Computed values

NaLiRu2O6 (space group C2) by PBEsol → ΔEf -1.29 eV per atom
Sc2S (space group P-3m1) by MACE-MPA-0 (machine-learned potential) (remark: doubtful: it includes the strain energy of another functional's geometry) → ΔEf -1.21 eV per atom
Zn3Cd3S5Se (space group P1) by SevenNet-l3i5 (machine-learned potential) → ΔEf -0.71 eV per atom
La2Li3AlGe4 (space group P-4m2) by SCAN+rVV10 (remark: doubtful: it includes the strain energy of another functional's geometry) → ΔEf -0.70 eV per atom
Cd2HgSe2Te (space group P3m1) by r2SCAN → ΔEf -0.53 eV per atom
Sc2In2N3F3 (space group C2) by PBEsol → ΔEf -1.80 eV per atom
P8TeSe11 (space group P1) by r²SCAN+D3(BJ) → ΔEf -0.04 eV per atom
ordered InP0.5Sb0.5 (space group P3m1) by AM05 (remark: doubtful: it includes the strain energy of another functional's geometry) → ΔEf -0.09 eV per atom
AsOF (space group P21) by rVV10 → ΔEf -1.71 eV per atom
Ni2AuIn4 (space group R-3m) by PBEsol → ΔEf -0.14 eV per atom
Ba6InBiSb (space group P-6) by r2SCAN → ΔEf -0.83 eV per atom
K2SF2Cl4 (space group I4/mmm) by PBEsol → ΔEf -1.43 eV per atom
Ca2TaZrO6 (space group R3) by MACE-MPA-0 (machine-learned potential) → ΔEf -3.19 eV per atom
CsAgO2 (space group Cmcm) by PBEsol → ΔEf -0.77 eV per atom
Pb2CdSnS4 (space group Pmm2) by PBEsol → ΔEf -0.50 eV per atom
AlB4Sb3P2 (space group Fmm2) by r2SCAN (remark: doubtful: it includes the strain energy of another functional's geometry) → ΔEf 0.57 eV per atom